Simulation summary

crystal; symmetry; case; theory; MLIP-predicted lowest ω_opt(Γ) (< 0 if imaginary) [1/cm]; ω_max(Γ) (MLIP, no LO-TO splitting) [1/cm]; phonon ω_min over cell-doubling q (ML potential, < 0 if imaginary) [1/cm]; largest imaginary phonon frequency from a machine-learning potential (given as negative, 0 if none) [1/cm]; upper limit of the phonon spectrum predicted by an ML potential [1/cm]
Be2BaSb2; P-3m1, no. 164; element: Sb; a learned potential, harmonic, on a structure that the potential relaxed and DFT didn't; 33; 400; -26; -26; 423
YBa3Sb2O9; Immm, no. 71; -; a learned potential, harmonic, on a structure that the potential relaxed and DFT didn't; -30; 771; -79; -79; 773